Calculations on HCl/anatase-TiO2(001) (coverage 5.5 nm⁻², clean starting surface) (1.28 nm² surface cell) with RPBE//r2SCAN+rVV10 (remark: a rebuilt layer, which a real surface needn't reach; the starting surface has a lower form) yield an E_vac(modified) − E_vac(unmodified), each relative to the potential deep in the slab of 0.87 eV.
With HSE06//r2SCAN+rVV10, we obtain for initially bare Si0.5Ge0.5(100), with buckled dimers (p(2×2)), after adsorbing 3.3 H per nm² (1.23 nm² cell) (remark: one random arrangement of the alloy; r2SCAN+rVV10 missed its lab check on level shifts) an E_vac(modified) − E_vac(unmodified), each relative to the potential deep in the slab of -0.12 eV.
Calculations on initially bare InP(110), after adsorbing 2.7 F per nm² (1.47 nm² cell) with RPBE//r2SCAN+rVV10 (remark: a rebuilt layer, which a real surface needn't reach; r2SCAN+rVV10 missed its lab check on level shifts) yield an E_vac(modified) − E_vac(unmodified), each relative to the potential deep in the slab of 1.03 eV.
With r2SCAN+rVV10, we obtain for hydroxylated α-Al2O3(1-102), with 4.1 terminal OH and 4.1 bridging OH per nm², after replacing 5.8 OH per nm² by Cl (1.22 nm² cell) (remark: a rebuilt layer, which a real surface needn't reach; the starting surface has a lower form) an E_vac(modified) − E_vac(unmodified), each relative to the potential deep in the slab of 1.61 eV.
Calculations on β-Si3N4(10-10) terminated by 4.5 NH2 and 4.5 NH per nm², after substitution of 1.5 NH2 per nm² by F (1.32 nm² surface cell) with rev-vdW-DF2//r2SCAN+rVV10 yield an E_vac(modified) − E_vac(unmodified), each relative to the potential deep in the slab of 0.38 eV.
Calculations on F-covered GaN(0001) having three F atoms for each four uppermost Ga, at an adsorbed HF coverage of 1.9 nm⁻² (1.05 nm² surface cell) with rev-vdW-DF2//r2SCAN+rVV10 (remark: a rebuilt layer, which a real surface needn't reach; the polar slab has an unscreened field) yield an E_vac(modified) − E_vac(unmodified), each relative to the potential deep in the slab of -0.74 eV.
With rev-vdW-DF2//r2SCAN+rVV10, we obtain for initially bare rutile SnO2(110), after adsorbing 14.0 H per nm² (1.29 nm² cell) (remark: a rebuilt layer, which a real surface needn't reach; electrons probably enter the slab's conduction band, so it's sensitive to the cell and method; sensitive to the slab's thickness) an E_vac(modified) − E_vac(unmodified), each relative to the potential deep in the slab of -2.08 eV.
Calculations on fluorinated MgO(111) (13.1 bridging F nm⁻²) with 6.6 HF nm⁻² adsorbed (0.92 nm² surface cell) with r2SCAN+rVV10 (remark: a rebuilt layer, which a real surface needn't reach) yield an E_vac(modified) − E_vac(unmodified), each relative to the potential deep in the slab of -0.38 eV.
Calculations on hydroxylated m-ZrO2(001) (7.5 bridging OH nm⁻²) after exchange of 0.9 OH nm⁻² for Br (1.07 nm² surface cell) with rev-vdW-DF2//r2SCAN+rVV10 yield an E_vac(modified) − E_vac(unmodified), each relative to the potential deep in the slab of 0.37 eV.
Calculations on Si(100)-(2×1), with one Br on each dimer atom, after replacing 6.8 Br per nm² by F (1.18 nm² cell) with rev-vdW-DF2//r2SCAN+rVV10 (remark: r2SCAN+rVV10 missed its lab check on level shifts) yield an E_vac(modified) − E_vac(unmodified), each relative to the potential deep in the slab of 0.80 eV.
Calculations on diamond(111), with one H on each top C atom, after replacing 4.6 H per nm² by Cl (0.88 nm² surface cell) with RPBE//r2SCAN+rVV10 (remark: r2SCAN+rVV10 missed its lab check on level shifts) yield an E_vac(modified) − E_vac(unmodified), each relative to the potential deep in the slab of 1.49 eV.
With r2SCAN+rVV10, we obtain for the Cl-capped Ge(100)-(2×1) dimer surface, one Cl per dimer atom, after F substitution of 4.7 Cl per square nanometre (1.28 nm² surface cell) (remark: this method missed its lab check on level shifts) an E_vac(modified) − E_vac(unmodified), each relative to the potential deep in the slab of 0.55 eV.
With r2SCAN+rVV10, we obtain for initially bare GaAs(110), after adsorbing 4.4 HBr per nm² (1.35 nm² cell) (remark: this method missed its lab check on level shifts) an E_vac(modified) − E_vac(unmodified), each relative to the potential deep in the slab of 0.91 eV.
With rev-vdW-DF2//r2SCAN+rVV10, we obtain for initially bare α-MoO3(010), after replacing 3.1 O per nm² by S (1.29 nm² cell) (remark: the slab may be too thin) an E_vac(modified) − E_vac(unmodified), each relative to the potential deep in the slab of -0.63 eV.
With RPBE//r2SCAN+rVV10, we obtain for a rearranged amorphous SiO2 surface with free OH at an adsorbed HCl coverage of 1.4 nm⁻² (1.45 nm² surface cell) (remark: a rebuilt layer, which a real surface needn't reach; one patch of a glass that a learned potential made) an E_vac(modified) − E_vac(unmodified), each relative to the potential deep in the slab of -0.03 eV.
With HSE06//r2SCAN+rVV10, we obtain for reconstructed β-Ga2O3(010) after fluorination, with terminal and bridging F and 2.2 O nm⁻² each replaced by 2 F (1.37 nm² surface cell) (remark: a rebuilt layer, which a real surface needn't reach) an E_vac(modified) − E_vac(unmodified), each relative to the potential deep in the slab of -0.19 eV.